Q: What does HSE06 on r²SCAN geometries give for an In atom (bonded to 6 O at 2.14 to 2.27 Å) in amorphous indium gallium zinc oxide with an atomic ratio of In:Ga:Zn = 2:1:3 (defect-free, melt-quenched sample 4) (remark: such values missed their lab check, which had only other elements; a learned potential made the glass)?
A: The ¹¹⁵In C_Q is -108 MHz.

Task: estimate the DFT (r2SCAN) result for an In atom (bonded to 5 O; 3.55 Å from the defect) at an O vacancy (charge +2; the missing O was bonded to 1 In and 2 Zn; nearest metals Zn at 2.0 Å, Zn at 2.1 Å, In at 2.3 Å, Zn at 3.2 Å and In at 3.6 Å) in amorphous indium-zinc oxide (5:1 In:Zn) (remark: such values missed their lab check, which had only other elements; a learned potential made the glass).
Answer: ¹¹⁵In C_Q -225 MHz and quadrupolar asymmetry parameter η_Q 0.82

Task: estimate the HSE06 on r²SCAN geometries result for an In atom (bonded to 5 O at 2.02 to 2.32 Å) in glassy In₂O₃ (defect-free, melt-quenched sample 5) (remark: such values missed their lab check, which had only other elements; a learned potential made the glass).
Answer: ¹¹⁵In C_Q -331 MHz

Task: estimate the DFT (r2SCAN) result for an In atom (with a share of the trapped electrons; neighbours O at 2.14, 2.23, 2.25 and 2.30 Å; nearest metal Ga at 2.77 Å; 2.23 Å from the defect) at an O vacancy holding one H (charge -1; as H on metal; the missing O was bonded to 3 Ga; nearest metals Ga at 1.6 Å, In at 2.2 Å, Ga at 2.3 Å, Ga at 2.9 Å and Ga at 3.4 Å) in amorphous indium-gallium oxide (1:2 In:Ga) (remark: such values missed their lab check, which had only other elements; a learned potential made the glass; metals trap two of the electrons, and in HSE06 such forms are almost never as stable as charge +1).
Answer: ¹¹⁵In C_Q -211 MHz and quadrupolar asymmetry parameter η_Q 0.62

Q: What does HSE06 on r²SCAN geometries give for an In atom (bonded to 5 O; 3.25 Å from the defect) at an O vacancy holding one H (charge +1; as H on metal; the missing O was bonded to 2 In and 1 Zn; nearest metals Zn at 1.8 Å, In at 2.0 Å, In at 2.3 Å, In at 3.2 Å and Zn at 3.5 Å) in amorphous indium-zinc oxide (1:2 In:Zn) (remark: such values missed their lab check, which had only other elements; a learned potential made the glass)?
A: The ¹¹⁵In C_Q is 155 MHz.

Task: estimate the DFT (r2SCAN) result for an In atom (bonded to 6 O; 3.48 Å from the defect) at an O vacancy holding one H (charge -1; as H on metal; the missing O was bonded to 2 In and 2 Ga; nearest metals In at 1.9 Å, Ga at 1.9 Å, Ga at 2.1 Å, In at 2.6 Å and Ga at 3.5 Å) in amorphous In-Ga oxide (In:Ga = 2:1) (remark: such values missed their lab check, which had only other elements; a learned potential made the glass; metals trap two of the electrons, and in HSE06 such forms are almost never as stable as charge +1).
Answer: ¹¹⁵In C_Q -250 MHz and quadrupolar asymmetry parameter η_Q 0.65

Q: What does HSE06 on r²SCAN geometries give for an In atom (bonded to 6 O at 2.18 to 2.36 Å) in amorphous indium-gallium oxide (3:1 In:Ga) (defect-free, melt-quenched sample 8) (remark: such values missed their lab check, which had only other elements; a learned potential made the glass)?
A: The ¹¹⁵In C_Q is -142 MHz.

Task: estimate the DFT (r2SCAN) result for an In atom (bonded to 5 O; 3.99 Å from the defect) at an O vacancy with one H 3.8 Å away (charge -1; as H on metal; the missing O was bonded to 3 In and 1 Zn; the metals nearest to the vacant site are Zn at 1.8 Å, In at 1.8 Å, In at 2.2 Å, Zn at 2.9 Å and In at 3.2 Å) in amorphous indium-zinc oxide (2:1 In:Zn) (remark: such values missed their lab check, which had only other elements; a learned potential made the glass; it may ionize in a larger cell; metals trap two of the electrons, and in HSE06 such forms are almost never as stable as charge +1).
Answer: ¹¹⁵In C_Q -148 MHz and quadrupolar asymmetry parameter η_Q 0.16

Task: estimate the LAK on r²SCAN geometries result for an In atom (bonded to 6 O; to 5 O without the defect; 3.71 Å from the defect) at an O vacancy holding one H (charge -1; as H on metal; the missing O was bonded to 2 In and 1 Ga; nearest metals In at 2.0 Å, Ga at 2.2 Å, In at 2.3 Å, In at 3.4 Å and Ga at 3.6 Å) in amorphous indium gallium zinc oxide with an atomic ratio of In:Ga:Zn = 3:1:1 (remark: such values missed their lab check, which had only other elements; a learned potential made the glass; metals trap two of the electrons, and in HSE06 such forms are almost never as stable as charge +1).
Answer: ¹¹⁵In C_Q 290 MHz

Q: What does DFT (r2SCAN) give for an In atom (bonded to 5 O; to 6 O without the defect; 3.59 Å from the defect) at an O vacancy with one H 3.5 Å away (charge -1; as H on metal; the missing O was bonded to 1 Ga and 3 Zn; the metals nearest to the vacant site are Zn at 1.5 Å, Ga at 1.7 Å, Zn at 2.0 Å, In at 3.3 Å and Ga at 3.5 Å) in amorphous In-Ga-Zn oxide (In:Ga:Zn = 3:2:1) (remark: such values missed their lab check, which had only other elements; a learned potential made the glass; metals trap two of the electrons, and in HSE06 such forms are almost never as stable as charge +1; the sign means little, as η is near 1)?
A: The ¹¹⁵In C_Q is 354 MHz and the quadrupolar asymmetry parameter η_Q is 0.98.

Q: What does HSE06 on r²SCAN geometries give for an In atom (with a share of the trapped electrons; neighbours O at 2.14, 2.15, 2.19 and 2.23 Å; nearest metal In at 2.92 Å; 2.05 Å from the defect) at an O vacancy holding one H (charge -1; as H on metal; the missing O was bonded to 2 In and 2 Ga; nearest metals In at 1.6 Å, In at 2.1 Å, Ga at 2.2 Å, Ga at 2.3 Å and Zn at 3.4 Å) in amorphous indium gallium zinc oxide with an atomic ratio of In:Ga:Zn = 2:3:1 (remark: such values missed their lab check, which had only other elements; a learned potential made the glass; metals trap two of the electrons, and in HSE06 such forms are almost never as stable as charge +1; the sign means little, as η is near 1)?
A: The ¹¹⁵In C_Q is 219 MHz and the quadrupolar asymmetry parameter η_Q is 0.87.

Q: What does HSE06 on r²SCAN geometries give for an In atom (neighbours O at 2.12, 2.15, 2.20 and 2.23 Å; H at 1.85 Å; nearest metal In at 3.30 Å; 1.85 Å from the defect) at an O vacancy holding one H (charge +1; as H on metal; the missing O was bonded to 2 In and 2 Ga; nearest metals Ga at 2.1 Å, In at 2.2 Å, Ga at 2.4 Å, In at 2.9 Å and In at 3.4 Å) in amorphous indium-gallium oxide (1:1 In:Ga) (remark: such values missed their lab check, which had only other elements; a learned potential made the glass; the structure isn't a minimum in HSE06)?
A: The ¹¹⁵In C_Q is 222 MHz and the quadrupolar asymmetry parameter η_Q is 0.48.

Q: What does DFT (r2SCAN) give for an In atom (bonded to 5 O at 2.07 to 2.20 Å) in amorphous indium gallium zinc oxide with an atomic ratio of In:Ga:Zn = 5:1:3 (defect-free, melt-quenched sample 5) (remark: such values missed their lab check, which had only other elements; a learned potential made the glass)?
A: The ¹¹⁵In C_Q is -175 MHz and the quadrupolar asymmetry parameter η_Q is 0.61.

Q: What does HSE06 on r²SCAN geometries give for an In atom (bonded to 5 O at 2.08 to 2.37 Å) in amorphous indium gallium zinc oxide with an atomic ratio of In:Ga:Zn = 10:1:1 (defect-free, melt-quenched sample 7) (remark: such values missed their lab check, which had only other elements; a learned potential made the glass)?
A: The ¹¹⁵In C_Q is 231 MHz.

Task: estimate the HSE06 on r²SCAN geometries result for an In atom (neighbours O at 2.14, 2.16, 2.19, 2.26, 2.32 and 2.37 Å; nearest metal Zn at 3.03 Å; 2.49 Å from the defect) at interstitial H (charge +1; as a hydroxyl; nearest metals Zn at 2.3 Å, In at 2.5 Å, In at 2.5 Å, In at 2.7 Å and In at 2.8 Å) in amorphous In-Zn oxide (In:Zn = 1:3) (remark: such values missed their lab check, which had only other elements; a learned potential made the glass).
Answer: ¹¹⁵In C_Q 36 MHz and quadrupolar asymmetry parameter η_Q 0.37

Q: What does HSE06 on r²SCAN geometries give for an In atom (bonded to 5 O; 3.41 Å from the defect) at interstitial H (charge -1; as a hydroxyl; nearest metals Zn at 2.4 Å, Ga at 2.5 Å, Zn at 2.6 Å, Ga at 2.6 Å and In at 3.1 Å) in amorphous indium gallium zinc oxide with an atomic ratio of In:Ga:Zn = 1:4:1 (remark: such values missed their lab check, which had only other elements; a learned potential made the glass; metals trap two of the electrons, and in HSE06 such forms are almost never as stable as charge +1; includes a lasting rearrangement of the glass)?
A: The ¹¹⁵In C_Q is -210 MHz.